Computed values

## Cd₄Pt₂Ba [P4₂/mnm, No. 136], at the r2SCAN equilibrium geometry
LAK results
resistivity–mean free path product for transport along a, constant-λ approximation: 21.5 ×10⁻¹⁶ Ω m²
(ρ₀λ)_c, constant mean free path: 13.4 ×10⁻¹⁶ Ω m²
ρλ (constant λ, from direction-averaged σ): 17.9 ×10⁻¹⁶ Ω m²